CaAl2Si2-type BaMg₂As₂, V_Ba, in the growth that favours it most
functional: r²SCAN+rVV10 with HSE06 band edges
remark: further charges may be stable
defect formation energy at mid-gap: 1.27 eV

(001)-oriented BaTm₂S₄ surface (Pnma, no. 62), S-terminated, with BaS beneath, from the bulk band edges
functional: HSE
remark: 4f levels left out
electron affinity: 3.51 eV